Computed values

| Crystal | Symmetry | System | Theory | Remark | Result |
|---|---|---|---|---|---|
| ScCo | Pm-3m | - | TM | doubtful: the moment doesn't fit the electron count, so bands are partly filled on this k-mesh | largest spin moment on one atom 0.737 μB |
| (010)-oriented SrAgBi surface | Pnma, orthorhombic | 9.9 Å film | HSE06 | - | calculated band gap 0.2 eV |
| LaAg3Zn2 | P63/mmc | - | r2SCAN | - | volume 20 Å³/atom |
| Y6AsBi2Sb3 | C2 | - | SevenNet-l3i5 (machine-learned potential) | - | bulk modulus 59 GPa |
| (110)-oriented Hf3FeRh2 surface | P4/mmm, tetragonal | 8.8 Å film | LDA | doubtful: it includes the strain energy of another functional's geometry | surface energy 2.1 J/m2 |
| ordered Ga0.2Al0.8N | I-4, tetragonal | - | LAK | doubtful: it includes the strain energy of another functional's geometry | formation energy -1.4 eV/atom |
| Ag3PSe4 | Pmn21, orthorhombic | Cr(Ag) defect (site 2 of 2), 1 in 12 | r2SCAN | - | net spin moment of the cell 5 μB; largest spin moment on one atom 3.952 μB |
| La2NiPtO6 | P21/c | - | HSE12s | - | largest spin moment on one atom 1.783 μB |